Calculated properties

Q: What does r2SCAN give for an In atom (bonded to 6 O; 3.23 Å from the defect) at interstitial H (charge -1; as H on metal; nearest metals Ga at 1.8 Å, In at 1.9 Å, Ga at 2.5 Å, Ga at 2.9 Å and Ga at 3.1 Å) in amorphous oxide of In and Ga in the atomic ratio 2:1 (remark: not checked against measurements; a learned potential made the glass; usually not the lowest form at this charge; without the cell's charged background, about 0.2 eV higher per unit of positive charge; with the core hole its sign may differ)?
A: The initial-state In 1s binding-energy shift (relative to its element's mean in the defect-free film) is 0.26 eV and the initial-state In 1s binding-energy shift (relative to the same atom without the defect) is 0.01 eV.